Simulation summary

| Crystal | Space group | Case | Functional | Remark | Result |
|---|---|---|---|---|---|
| CN2NbZr2 | P-3m1 | - | HSE06 | doubtful: it includes the strain energy of another functional's geometry | formation energy -1.32 eV per atom |
| BeSb2Si (110) | I-42d | slab thickness = 12.3 Å | SevenNet-l3i5+D3(BJ) (machine-learned potential) | - | surface energy 0.84 J/m² |
| AuLaNiSn2 | Cmme | - | PBEsol | - | density of states within about 0.4 eV of the Fermi level 0.422 states/eV per atom |
| IrNi3Y2 | R-3m | Va_Ir⁰ defect, 24-atom host supercell, chemical potentials taken from the elemental phases | PBEsol | - | formation energy 2.98 eV |
| CScSnZr | P63mc | - | PBEsol | - | density of states within about 0.2 eV of the Fermi level 0.265 states/eV per atom |
| CoSb2O6 | P-31m | neutral Co-on-Sb antisite, 27-atom cell | PBEsol+SOC | not the ground state | net spin moment of the cell 10.98 μB; largest spin moment on one atom 2.728 μB; largest orbital moment on one atom, in size 0.181 μB |
| MoNi5 (10-10) | P-62m | slab thickness = 3.8 Å | PBEsol | - | density of states within about 0.2 eV of the Fermi level 1.861 states/eV per atom |
| IrLa2Ni3Sn4 | P-4m2 | Va_La⁰ defect, cell size N_atoms = 30 | HSE06 | - | density of states within about 0.4 eV of the Fermi level 0.491 states/eV per atom |
| In2Mg4N | I41/amd | - | PBEsol | without LO-TO splitting | highest zone-center phonon 500 cm⁻¹ |
| Br5Cs2ITh | I4mm | I_i⁰ defect, cell size N_atoms = 36 | PBEsol | - | net spin moment of the cell 1 μB; largest spin moment on one atom 0.478 μB |
| CuNaS3Ti | Pnma | Ni_Cu defect, on 1 of 8 sublattice sites | vdW-DF2 | doubtful | net spin moment of the cell 0.274 μB; largest spin moment on one atom 0.176 μB |
| MgS2 | R-3m | (11-20) surface, 9.8 Å film | PBEsol | - | electron affinity 3.89 eV |
| BiPtSb | P213 | Sb_Bi⁰ defect, cell size N_atoms = 24 | r2SCAN | - | density of states within about 0.4 eV of the Fermi level 0.235 states/eV per atom |
| Ge2Hf2Ru3SiZr | Amm2 | - | LDA | - | theoretical band gap 0.00 eV |
| AlInSrTe4 | - | (100) film, thickness: approx. 12 Å, indexing: ordered cell, substitution: S for outermost Te | v2-sregTM | - | ionization energy 5.56 eV |
| Al3NiPt2 | P-4m2 | Ga_Pt defect, on 1 of 8 sublattice sites | PBEsol | - | density of states within about 0.4 eV of the Fermi level 0.535 states/eV per atom |